{"formula": "amorphous SiO2 with 4.1 OH per nm²", "case": "reaction O-H* + MoO2Cl2 → O-MoO2Cl* + HCl at a full inhibitor layer of phenol (bound by phenol + OH* → C6H5O* + H2O; 4.1 per nm²), less one molecule per cell,, 1.45 nm² cell, gas at 10 Pa", "xc": "transition-state theory on rev-vdW-DF2//r²SCAN+rVV10", "remark": "not checked against measurements; one patch of a glass that a learned potential made; the slab has a lower form; with estimated vibrations", "log10 of the net rate per site in s⁻¹ at 250 °C, ignoring competing reactions": -11.5, "log10 of the net rate per site in s⁻¹ at 400 °C, ignoring competing reactions": -9.1, "log10 of the net rate per site in s⁻¹ at 550 °C, ignoring competing reactions": -7.6}